First-principles data

- rhombohedral NaCeTeS [#160]: r2SCAN+rVV10 zz component of the S electric-field-gradient tensor in its principal axis system -0.66 ×10²¹ V/m², (Vxx − Vyy)/Vzz at the S site 0.01, unsigned quadrupole coupling constant (QCC) of S 1.10 MHz, highest NQR transition frequency for S 0.551 MHz
- Pd4Pt2Sn [C2/m]: r²SCAN Re εr at 633 nm wavelength -12, imaginary part of the relative permittivity at 633 nm 21
- tetragonal Sr₂ScHO₃ [#129]: r²SCAN volume 15.2 Å3/atom
- Sr3Ag7Zn2 [R-3m]: r²SCAN zz component of the Zn electric-field-gradient tensor in its principal axis system -3.13 ×10²¹ V/m², (Vxx − Vyy)/Vzz at the Zn site 0.00, unsigned quadrupole coupling constant (QCC) of Zn 9.24 MHz, highest NQR transition frequency for Zn 2.77 MHz